First-principles data

Q: What does r²SCAN give for AgGaO2 (silver gallium oxide) (I-42d) (+2.4% uniaxial strain along [110])?
A: The total energy per atom referenced to zero strain is 1.744 meV/atom and the σ (uniaxial, tension positive) is 1.710 GPa.

Q: What does r²SCAN give for beta-tellurium trioxide (+1.2% biaxial strain in the (0001) plane)?
A: The total energy per atom referenced to zero strain is 1.230 meV/atom and the average of the two in-plane principal stresses (tension taken as positive) is 1.792 GPa.

Q: What does GGA-PBEsol give for GaAl2N3 (P3m1) (-1% biaxial strain in the (0001) plane)?
A: The total energy per atom referenced to zero strain is 3.508 meV/atom and the average of the two in-plane principal stresses (tension taken as positive) is -4.918 GPa.

Task: estimate the r²SCAN result for zincblende cadmium selenide (F-43m) (+1.5% uniaxial strain along [111]).
Answer: total energy per atom referenced to zero strain 1.078 meV/atom and σ (uniaxial, tension positive) 0.906 GPa

Q: What does r2SCAN+rVV10 give for Si2CN4 (Aea2) (-1.2% uniaxial strain along [100])?
A: The total energy per atom referenced to zero strain is 0.820 meV/atom and the σ (uniaxial, tension positive) is -1.671 GPa.

Q: What does PET-OMat-S+D3(BJ) (machine-learned potential) give for BaMg2SeS2 (Immm) (+1.5% uniaxial strain along [001])?
A: The total energy per atom referenced to zero strain is 1.454 meV/atom and the σ (uniaxial, tension positive) is 1.275 GPa.

Q: What does GGA-PBEsol give for Ga5AlP4Sb2 (Pmm2) (+1.5% biaxial strain in the (001) plane)?
A: The total energy per atom referenced to zero strain is 3.569 meV/atom and the average of the two in-plane principal stresses (tension taken as positive) is 1.648 GPa.

Q: What does GFN1-xTB (tight binding) give for beta-silicon nitride (P63/m) (+1.12% shear strain between [0001] and [1-100])?
A: The total energy per atom referenced to zero strain is 0.318 meV/atom and the shear stress component is 0.802 GPa.

Task: estimate the BKS (force field) result for SiO2 (silica) (I-42d) (+3% uniaxial strain along [110], other dimensions held) (remark: doubtful).
Answer: total energy per atom referenced to zero strain 9.848 meV/atom and σ (uniaxial, tension positive) 6.155 GPa

Task: estimate the MACE-MPA-0 (machine-learned potential) result for NiCoO2 (R-3m) (+2.4% biaxial strain in the (0001) plane).
Answer: total energy per atom referenced to zero strain 7.018 meV/atom and average of the two in-plane principal stresses (tension taken as positive) 3.814 GPa

Q: What does optPBE-vdW give for orthorhombic SiS2 (Ibam) (+3% uniaxial strain along [100], other dimensions held)?
A: The total energy per atom referenced to zero strain is 0.592 meV/atom and the σ (uniaxial, tension positive) is 0.351 GPa.

Q: What does r2SCAN+rVV10 give for 2H-molybdenum ditelluride (+1% uniaxial strain along [11-20], other dimensions held)?
A: The total energy per atom referenced to zero strain is 0.892 meV/atom and the σ (uniaxial, tension positive) is 1.233 GPa.

Task: estimate the rigid-ion Morse (force field) result for MgO (Fm-3m) (+0.5% uniaxial strain along [111]).
Answer: total energy per atom referenced to zero strain 0.194 meV/atom and σ (uniaxial, tension positive) 1.310 GPa

Task: estimate the PET-MAD-S 1.6 (machine-learned potential) result for Mg3N2 (P63/mmc) (+2% biaxial strain in the (0001) plane).
Answer: total energy per atom referenced to zero strain 8.981 meV/atom and average of the two in-plane principal stresses (tension taken as positive) 5.525 GPa

Q: What does rigid-ion Morse (force field) give for t-zirconia (+1% uniaxial strain along [001]) (remark: doubtful)?
A: The total energy per atom referenced to zero strain is 2.158 meV/atom and the σ (uniaxial, tension positive) is 6.261 GPa.

Task: estimate the SCAN result for Ga3P2As (I-4m2) (-3% biaxial strain in the (001) plane, other dimensions held).
Answer: total energy per atom referenced to zero strain 23.36 meV/atom and average of the two in-plane principal stresses (tension taken as positive) -6.568 GPa

Q: What does GGA-PBEsol give for InGa2Al3As6 (P3m1) (+4.5% biaxial strain in the (0001) plane, other dimensions held)?
A: The total energy per atom referenced to zero strain is 44.74 meV/atom and the average of the two in-plane principal stresses (tension taken as positive) is 6.091 GPa.

Task: estimate the PBEsol+D3(BJ) result for Cs2Al2P2S (C2/m) (+2% biaxial strain in the (001) plane, other dimensions held).
Answer: total energy per atom referenced to zero strain 5.899 meV/atom and average of the two in-plane principal stresses (tension taken as positive) 1.776 GPa

Task: estimate the rev-vdW-DF2 result for 1T-HfS2 (P-3m1) (+1.5% biaxial strain in the (0001) plane, other dimensions held).
Answer: total energy per atom referenced to zero strain 4.875 meV/atom and average of the two in-plane principal stresses (tension taken as positive) 2.377 GPa

Task: estimate the HSE06+D3(BJ) result for Zr4P2Se3S (Pm) (-2.25% uniaxial strain along [100], other dimensions held).
Answer: total energy per atom referenced to zero strain 5.896 meV/atom and σ (uniaxial, tension positive) -4.152 GPa

Q: What does r2SCAN+D3(BJ) give for alpha-beryllium oxide (-2% biaxial strain in the (10-10) plane)?
A: The total energy per atom referenced to zero strain is 9.605 meV/atom and the average of the two in-plane principal stresses (tension taken as positive) is -11.12 GPa.

Task: estimate the vdW-DF2 result for Al2NP (P3m1) (-0.5% biaxial strain in the (0001) plane).
Answer: total energy per atom referenced to zero strain 0.572 meV/atom and average of the two in-plane principal stresses (tension taken as positive) -1.097 GPa

Task: estimate the GGA-PBEsol result for Be5Pt (F-43m) (-1.2% biaxial strain in the (001) plane).
Answer: total energy per atom referenced to zero strain 3.935 meV/atom and average of the two in-plane principal stresses (tension taken as positive) -5.734 GPa

Task: estimate the r²SCAN result for CdZn3Se3Te (Pmm2) (+1.2% uniaxial strain along [010]).
Answer: total energy per atom referenced to zero strain 0.760 meV/atom and σ (uniaxial, tension positive) 0.788 GPa

Q: What does PET-OMat-S (machine-learned potential) give for GaAl2PAs2 (I-4m2) (+1.2% biaxial strain in the (001) plane)?
A: The total energy per atom referenced to zero strain is 2.234 meV/atom and the average of the two in-plane principal stresses (tension taken as positive) is 1.295 GPa.

Task: estimate the PET-OMat-S (machine-learned potential) result for β-Ga2Se3 (Cc) (+1.5% biaxial strain in the (010) plane).
Answer: total energy per atom referenced to zero strain 2.695 meV/atom and average of the two in-plane principal stresses (tension taken as positive) 1.050 GPa

Task: estimate the GGA-PBEsol result for Cs2AgAuTe2 (P-6m2) (+1% uniaxial strain along [0001], other dimensions held).
Answer: total energy per atom referenced to zero strain 0.371 meV/atom and σ (uniaxial, tension positive) 0.329 GPa

Task: estimate the PET-OMAD-S+D3(BJ) (machine-learned potential) result for S (sulfur) (C2221) (+1.5% biaxial strain in the (001) plane).
Answer: total energy per atom referenced to zero strain 0.977 meV/atom and average of the two in-plane principal stresses (tension taken as positive) 0.486 GPa

Q: What does r2SCAN+D3(BJ) give for RbBrF2 (R-3m) (-1.5% biaxial strain in the (0001) plane)?
A: The total energy per atom referenced to zero strain is 0.654 meV/atom and the average of the two in-plane principal stresses (tension taken as positive) is -0.261 GPa.

Task: estimate the r²SCAN result for Na2Pd3O4 (Immm) (-1% uniaxial strain along [001]).
Answer: total energy per atom referenced to zero strain 0.444 meV/atom and σ (uniaxial, tension positive) -1.163 GPa

Task: estimate the PET-MAD-S 1.6 (machine-learned potential) result for tetragonal strontium titanate (+3.6% shear strain between [110] and [001]).
Answer: total energy per atom referenced to zero strain 4.764 meV/atom and shear stress component 3.807 GPa

Q: What does r²SCAN give for CsLiGeF6 (P312) (+3% biaxial strain in the (0001) plane, other dimensions held)?
A: The total energy per atom referenced to zero strain is 5.542 meV/atom and the average of the two in-plane principal stresses (tension taken as positive) is 1.645 GPa.